crystal & space group & system & functional & result \\
\hline
MgZnO2 & P4/mmm & +1.5% uniaxial strain along [110] & rigid-ion Morse (force field) & E$_{strain}$ 1.473 meV atom⁻¹; uniaxial stress σ (positive in tension) 3.286 GPa \\
ZrSi$_5$N$_8$ & F$\bar{4}$3m & - & DFT-PBEsol & hole effective mass (harmonic mean over directions) 1.488 m_e; Hill shear modulus 136.2 GPa; E$_{VRH}$ 349.7 GPa; highest Γ-point phonon frequency of the simulation cell 1049 1/cm; formation energy referenced to the Fd$\bar{3}$m phases of Si$_3$N$_4$ and Zr$_3$N$_4$ 172.9 meV atom⁻¹; Voigt-Reuss-Hill Poisson ratio ν$_{VRH}$ 0.284 \\
Ti$_2$HfNbRu$_4$ & P4/mmm & - & DFT-r2SCAN & ρ$_{calc}$ 10.41 g cm⁻³; mean nearest-neighbour (NN) spacing 2.707 Å; lattice constant a 4.430 Å; length of lattice vector c 6.268 Å; average Hf-site bond length (8 nearest neighbors) 2.727 Å \\
Sb2Te2O7 & C2/m & - & DFT (LDA) & volume 14.7 Å³ per atom \\
Sr$_2$CdI$_6$ & P$\bar{3}$1m & at 3 gigapascals & DFT (LDA) & theoretical band gap 1.89 eV \\
CoNiGe$_2$Si$_2$ & R$\bar{3}$m & - & DFT-HSE06 & theoretical band gap 0.00 eV \\
SrCu$_2$SiAs & I4mm & - & DFT-r2SCAN & ab-plane electron-phonon resistivity at 300 K 16.40 μΩ cm; 300 K lattice-scattering resistivity along c 20.21 μΩ cm; electron-phonon interaction constant lambda 0.284; conduction-electron mean free path at 300 K 11.60 nm \\
CsNaPdH2 & I4mm & +0.75% biaxial strain in the (001) plane & DFT-r2SCAN & minimum optical phonon frequency ω$_{min}$ at the Γ point (imaginary modes negative) -28.96 1/cm \\